DFT results

Compound; Symmetry; Case; Method; Result
tetragonal Ni3P; #82; -; MS2; average DOS within approximately ±0.4 eV of the Fermi level 0.635 states/eV per atom
tetragonal Fe2MnSi; #123; all spins aligned parallel; LDA; "average DOS within approximately ±0.4 eV of the Fermi level 0.829 states/eV per atom; spin polarization ratio near the Fermi energy 72.60 %; maximum local spin moment 2.397 μB"